PET-OMAD-S+D3(BJ) (machine-learned potential) predicts that Cs2KYBr6 (Fm-3m) (+3.6% biaxial strain in the (001) plane, other dimensions held) has a strain energy Es of 12.86 meV atom⁻¹ and a mean biaxial stress (tension positive) of 1.351 GPa. DFT-r2SCAN gives Pd2MnSc (No. 123) a V/N of 16.1 Å³/atom. DFT-PBEsol predicts that GaRuV (No. 194) has a formation enthalpy of -0.29 eV/atom. PBEsol+DMFT predicts that CoIr2W (No. 139) has a highest long-lived on-site d-electron moment in the paramagnetic (PM) phase of 0.652 Bohr magnetons, a maximum instantaneous local moment of a d shell of 1.574 Bohr magnetons and a quasiparticle mass enhancement factor m*/mb of 1.613. DFT-r2SCAN gives Ru2CoNiAl4 (P4mm) a V/N of 12.5 Å³/atom. GFN1-xTB (tight binding) predicts that ZrSi5N8 (No. 216) (constrained to the GeSi5N8 lattice) (remark: doubtful) has a hole eff. mass (directional harmonic avg.) of 5.078 mₑ. vdW-DF3-opt1 gives Al3Zn2NiY3 (No. 189) (under uniaxial strain of -1% in the [0001] direction) a mean density of states in a window of roughly ±0.2 eV centred on EF of 0.682 states/eV per atom, a strain energy Es of 0.104 meV atom⁻¹ and a uniaxial stress (+ tensile, − compressive) of -0.303 GPa. TASK gives GaAlP2Te4Se4 (No. 1) (uniaxial strain ∥ [100]: +1%, transverse dimensions constant) a calculated minimum direct band gap of 1.533 eV. PBEsol+SOC predicts that Fe2USi2 (No. 139) ((001) plane strained biaxially by +1.5%) has a mean density of states in a window of roughly ±0.2 eV centred on EF of 1.084 states/eV per atom, a largest atomic spin magnetic moment of 0.258 Bohr magnetons and a maximum magnitude of the site-projected orbital moment of 0.315 Bohr magnetons. DFT-HSE06 gives UCsO3Br (No. 11) (under uniaxial strain of +1% in the [010] direction) a calculated minimum direct band gap of 3.583 eV. DFT-HSE06 gives ZrCdN2 (No. 156) a calculated band-gap energy of 2.41 eV. MACE-MPA-0 (machine-learned potential) predicts that Al2Ga5N5Sb2 (No. 160) has a lowest optical phonon frequency at Γ (imaginary shown as negative) of 11.40 1/cm.